According to r²SCAN, La3Ni4Sn4 in Immm, #71 has a resistivity times mean free path along worst axis of 36.7 ×10⁻¹⁶ Ω m².
According to r²SCAN, AlS4Y6 in Cmcm, #63 has a nearest neighbours (Y–S) of 2.71 Å and a nearest neighbours (Y–Al) of 3.01 Å.
At the r2SCAN+rVV10 level, Ag3Ru(NH3)6(CN)6·2H2O in P-1, #2 shows a volume of 10 Å³ per atom.
According to r²SCAN, MgRh2Y in P4/mmm, #123 has an absorption of a small sphere in water (400 to 700 nm) of 24 μm²/μm³ and an absorption of a small sphere in water (700 to 1350 nm) of 5.1 μm²/μm³.